Calculated properties

* amorphous phase of InGaZnO4 (3 K/ps quench), Zn atom (with a share of the trapped electrons; neighbours O at 1.97, 1.98 and 1.99 Å; nearest metal In at 2.58 Å; 1.99 Å from the defect) at an O vacancy (charge 0; the missing O was bonded to 1 In, 1 Ga and 1 Zn; nearest metals In at 1.7 Å, Zn at 2.0 Å, Ga at 2.1 Å, Zn at 2.8 Å and Ga at 3.1 Å): LAK on r2SCAN geometries (remark: such values missed their lab check; a learned potential made the glass; it may ionize in a larger cell) electric quadrupole interaction constant C_Q(⁶⁷Zn) 11.3 MHz, electric field gradient asymmetry parameter 0.31